Computed values

Formula & Theory & Remark & Activation energy from the adsorbed reactant [eV] \\
\hline
elementary step Ru(CO)$_2$* + * → Ru(CO)* + CO* on Ru(10$\bar{1}$5) & optB88-vdW//rev-vdW-DF2 & the same calculation in rev-vdW-DF2 missed its lab check & 0.02 \\
HCO* dissociation to CO* + H* at the (321) surface of molybdenum & optB88-vdW//rev-vdW-DF2 & the same calculation in rev-vdW-DF2 missed its lab check & 0.64 \\